compound & symmetry & system & method & remark & minimum hydrogen ion kinetic energy to reach the recoil threshold for any stable defect [eV] & minimum helium ion kinetic energy to reach the recoil threshold for any stable defect [eV] & minimum boron ion kinetic energy to reach the recoil threshold for any stable defect [eV] & minimum fluorine ion kinetic energy to reach the recoil threshold for any stable defect [eV] & minimum argon ion kinetic energy to reach the recoil threshold for any stable defect [eV] & minimum arsenic ion kinetic energy to reach the recoil threshold for any stable defect [eV] \\
\hline
gallium nitride & P6$_{3}$mc, no. 186 & PKA on the Ga sublattice, wurtzite phase, PKA bonded to 4 N, 192 atoms, T = 0 K, launched ~3° off [0001] and 3° off the vector to a bonded neighbor, aimed to miss the N atom 1.9 Å ahead by 0.1 Å & r2SCAN molecular dynamics & not checked against measurements; from the kinematics of one head-on collision with a free atom & 730 & 200 & 88.2 & 60.9 & 44.3 & 41.1 \\
SiO2 & - & recoiling Si atom, α-quartz structure, bonded to 4 O, 180-atom cell at 0 K, kicked along [-0.41 0.18 0.24 -1], 51° from pointing at a bonded neighbour, on a line that passes 1.2 Å from the O atom 1.1 Å ahead & r2SCAN molecular dynamics & this method missed its lab check in oxides; from the kinematics of one head-on collision with a free atom & 232 & 71.2 & 38.7 & 32.3 & 32.1 & 39.2 \\
indium phosphide & F$\bar{4}$3m, no. 216 & PKA on the P sublattice, T = 0 K, 144 atoms, CN = 4 (In), initial velocity along [0.17 -1 0.01], 48° off the PKA→bonded neighbor vector, impact parameter b = 1.7 Å to In 4.6 Å ahead & r2SCAN molecular dynamics & not checked against measurements; from the kinematics of one head-on collision with a free atom & 123 & 37.0 & 19.6 & 15.9 & 15.2 & 18.1 \\